Simulation summary

At the PET-OMat-S+D3(BJ) (machine-learned potential) level, trigonal Y$_2$S$_2$Se in P$\bar{3}$m1, No. 164 (remark: without LO-TO splitting) shows a highest optical phonon frequency at Γ of 305 cm-1. According to DFT-LDA, tetragonal GaAl$_3$Sb$_4$ in P$\bar{4}$m2, No. 115 has a c$_{33}$ of 84.04 GPa and a c$_{44}$ of 38.66 GPa. According to GGA-PBEsol, CoZnO2 in P3m1 (P3m1 order with 17% unlike pairs) (remark: doubtful) has an E$_{form}$ of -1.01 eV/atom. According to MS2, Sc2TaBiN4 in P-6m2 has an average DOS within approximately ±0.2 eV of the Fermi level of 0.267 states/eV per atom. According to MACE-MPA-0 (machine-learned potential), orthorhombic GaTa in Cmmm, No. 65 (uniaxial [010] strain of +3%, laterally clamped) has a strain energy of 9.763 meV per atom and a σ$_{uniaxial}$ (tensile > 0) of 5.982 GPa. At the PET-OMat-S (machine-learned potential) level, MgTl2C2 in P-3m1 shows a c$_{44}$ of 1.72 GPa and a Poisson's ratio (Hill) of 0.422. According to GGA-PBE, hexagonal PbGe$_2$ in P$\bar{6}$m2, No. 187 has an average DOS within approximately ±0.4 eV of the Fermi level of 0.231 states/eV per atom. According to GGA-PBEsol, tetragonal In$_3$GaSe$_4$ in I422, No. 97 (+2.4% (110) biaxial strain, out-of-plane dimension fixed) has an average nearest-neighbour interatomic distance of 2.809 Å, a shortest Se–X distance (X in the first shell) of 2.628 Å and a distance from Se to its farthest first-shell neighbor of 2.634 Å.